{"compound": "hydroxylated m-HfO2(001) at a bridging OH coverage of 7.6 nm⁻²", "system": "N atom (in C12H29N3Ta; bonded to C and Ta) of the adsorbed product of the step O-H* + Ta(NtBu)(NEt2)3 → O-Ta(NtBu)(NEt2)2* + HNEt2, areal coverage of 0.95 per square nanometer", "method": "r²SCAN ΔSCF on r²SCAN+rVV10 geometries", "remark": "not checked against measurements; the product may have lower forms", "core-level N 1s binding-energy shift (relative to N bonded to C and Ta in gaseous Ta(NtBu)(NEt2)3) [eV]": -0.17, "initial-state part of the N 1s shift (relative to N bonded to C and Ta in gaseous Ta(NtBu)(NEt2)3) [eV]": 0.70, "final-state (screening) part of the N 1s shift (relative to N bonded to C and Ta in gaseous Ta(NtBu)(NEt2)3) [eV]": -0.87}
{"compound": "α-cristobalite SiO2(101) with 4.9 single silanols per nm²", "system": "reaction O-AlH2(NEtMe2)* + NH3 → O-AlH(NH2)(NEtMe2)* + H2 (co-reactant's ligand exchange; following O-H* + AlH3(NEtMe2) → O-AlH2(NEtMe2)* + H2; the grafted Al is bonded to one O of the surface), 1.63 nm² cell", "method": "r²SCAN+rVV10", "remark": "not checked against measurements", "ΔE_ads of the pre-reaction complex (negative when bound) [eV]": -0.77, "net energy change from isolated reactants to isolated products [eV]": -0.92, "ΔE_rxn (separated reactants → separated products, best site found) [eV]": -0.98, "net energy change for adsorption plus surface reaction, starting from separated reactants and excluding product desorption [eV]": -0.99, "energy change on desorption of the product molecule (adsorbed → gas) [eV]": 0.07}